r2SCAN shifted to the HSE06 gap gives CoAcN$_{3}$ in C2/m a direct-transition absorption coefficient α(589 nm) of 18 per μm.
r2SCAN shifted to the HSE06 gap gives IrBaO$_{5}$ in P$\bar{1}$ a direct-transition absorption coefficient α(589 nm) of 30 per μm.